First-principles data

ωB97M-V//ωB97X-D3(BJ) run on reactant-side complex (gas-phase protolysis, TiBr4 + H2O2 → Ti(OOH)Br3 + HBr), total electron spin 0 (remark: not checked against measurements) finished: H(298 K) − ΣH(free reactants, 298 K) = -32.5 kJ mol⁻¹
ωB97M-V//ωB97X-D3(BJ) run on Ru(CH2CHCHCH2)(CO)2···HI precursor complex on the gas-phase oxidative-addition pathway to RuH(CH2CHCHCH2)I(CO)2, total electron spin 0 (remark: not checked against measurements) finished: H(298 K) − ΣH(free reactants, 298 K) = -64.7 kJ mol⁻¹
r2SCAN-D4//ωB97X-D3(BJ) run on ligand-exchange intermediate for HfCl4(g) + AlI3(g) → HfCl3I(g) + AlClI2(g), 2S+1 = 1, both reactant-side and product-side bonds present (remark: not checked against measurements) finished: H(298 K) − ΣH(free reactants, 298 K) = -61.7 kJ mol⁻¹
PBE0-D3(BJ)//ωB97X-D3(BJ) run on the reactant complex of the gas-phase ligand exchange MoF6 + Al(CH3)3 → Mo(CH3)F5 + Al(CH3)2F, singlet (remark: not checked against measurements) finished: H(298 K) − ΣH(free reactants, 298 K) = -19.0 kJ mol⁻¹
ωB97M-V//ωB97X-D3(BJ) run on reactant-complex minimum on the gas-phase potential energy surface for HN(CH3)2 + cyclo[OSiH2OSiH2OSiH2] → CH3N(CH3)SiH2OSiH2OSiH2OH, singlet; second reactant: a molecular model of a siloxane ring of three Si; surface modeled: silica (remark: not checked against measurements) finished: H(298 K) − ΣH(free reactants, 298 K) = -33.3 kJ mol⁻¹
ωB97M-V//ωB97X-D3(BJ) run on ligand-exchange intermediate for MoCl5(g) + AlI3(g) → MoCl4I(g) + AlClI2(g), doublet, with both the old and the new bonds (remark: not checked against measurements) finished: H(298 K) − ΣH(free reactants, 298 K) = -95.9 kJ mol⁻¹
PBE0-D3(BJ)//ωB97X-D3(BJ) (ωB97X-V for some structures) run on the reactant complex of the gas-phase addition RuOF4 + H2O → Ru(OH)2F4, singlet (remark: not checked against measurements) finished: H(298 K) − ΣH(free reactants, 298 K) = -42.3 kJ mol⁻¹
r2SCAN-D4//ωB97X-D3(BJ) run on an intermediate of the gas-phase insertion MoOCl3 + SiH2 → MoO(SiH2Cl)Cl2, doublet, with both the old and the new bonds (remark: not checked against measurements) finished: H(298 K) − ΣH(free reactants, 298 K) = -231.0 kJ mol⁻¹
PW6B95-D3(BJ)//ωB97X-D3(BJ) run on entrance-channel complex of the gas-phase AlH(CH3)2 + Cl → Al(CH3)2 + HCl abstraction, S = 1/2 (remark: not checked against measurements) finished: H(298 K) − ΣH(free reactants, 298 K) = -198.3 kJ mol⁻¹
PW6B95-D3(BJ)//ωB97X-D3(BJ) run on the product complex of the gas-phase ligand exchange MoOCl4 + AlH(CH3)2 → MoH(O)Cl3 + Al(CH3)2Cl, singlet (remark: not checked against measurements) finished: H(298 K) − ΣH(free reactants, 298 K) = -186.7 kJ mol⁻¹
ωB97M-V//ωB97X-D3(BJ) run on CoCl2···HCl precursor complex on the gas-phase oxidative-addition pathway to CoHCl3, S = 3/2 (remark: not checked against measurements) finished: H(298 K) − ΣH(free reactants, 298 K) = -32.8 kJ mol⁻¹
ωB97M-V//ωB97X-D3(BJ) run on the reactant complex of the gas-phase ligand exchange IrCl(CO)3 + Al(CH3)3 → Ir(CH3)(CO)3 + Al(CH3)2Cl, singlet (remark: not checked against measurements) finished: H(298 K) − ΣH(free reactants, 298 K) = -56.2 kJ mol⁻¹
ωB97M-V//ωB97X-D3(BJ) run on reactant complex of the gas-phase reaction CH3C(O)OH + Si(CH3)(OSiH3)3 → CH4 + Si(OSiH3)3(OC(O)(CH3)), singlet; second reactant: a molecular model of a methyl; surface modeled: a low-k organosilicate (remark: not checked against measurements) finished: H(298 K) − ΣH(free reactants, 298 K) = -32.7 kJ mol⁻¹
PBE0-D3(BJ)//ωB97X-D3(BJ) run on reactant complex of the gas-phase protolysis Ir(EtCp)(cod) + CH3OH → Ir(CH3O)(cod) + EtCpH, singlet; EtCpH: 1-ethylcyclopentadiene, cod: 1,5-cyclooctadiene (remark: not checked against measurements) finished: H(298 K) − ΣH(free reactants, 298 K) = -26.4 kJ mol⁻¹
PW6B95-D3(BJ)//ωB97X-D3(BJ) run on product complex of the vapor-phase ligand redistribution AlCl3 + AlH(CH3)2 → AlHCl2 + Al(CH3)2Cl, total electron spin 0 (remark: not checked against measurements) finished: H(298 K) − ΣH(free reactants, 298 K) = -161.5 kJ mol⁻¹
r2SCAN-D4//ωB97X-D3(BJ) run on product complex of the vapor-phase ligand redistribution NbCl5 + Zn(C2H5)2 → Nb(C2H5)Cl4 + Zn(C2H5)Cl, total electron spin 0 (remark: not checked against measurements) finished: H(298 K) − ΣH(free reactants, 298 K) = -104.6 kJ mol⁻¹